Computed values

When TiN [P63/mmc] is calculated with DFT (PBE), the D(E) averaged from about 0.4 eV below to about 0.4 eV above EF is 0.459 states/eV per atom.

When rhombohedral GaScY2N4 [No. 166] is calculated with TPSS, the harmonic average of the effective mass of holes over crystal directions is 0.555 m_e.

When Bi2O2Se [I4/mmm] is calculated with CHGNet 0.3.0 (machine-learned potential), the lowest zone-center optical phonon frequency (negative if imaginary) is -38.00 cm^-1.

We ran r2SCAN meta-GGA on face-centered cubic cobalt and found that its ΘD (elastic) is 508.5 K. Experiment gives it a Debye temperature of 410 K (cubic).

We ran PET-MAD-S 1.6 (machine-learned potential) on SnSi5 [P3m1] (remark: without LO-TO splitting) and found that its highest optical phonon frequency at Γ is 494 cm^-1.

When rhombohedral ZnCdSe2 [No. 160] is calculated with MACE-MPA-0 (machine-learned potential) (remark: without LO-TO splitting), the highest optical phonon frequency at Γ is 194 cm^-1.

When cubic SnZrSrBaO6 [No. 216] is calculated with HSE06 hybrid DFT, the calculated lowest direct band-gap energy E_dir is 6.477 eV.

When orthorhombic Sn2Si [No. 74] (-0.5% uniaxial strain along [010]) is calculated with SCAN, the D(E) averaged from about 0.2 eV below to about 0.2 eV above EF is 0.069 states/eV per atom.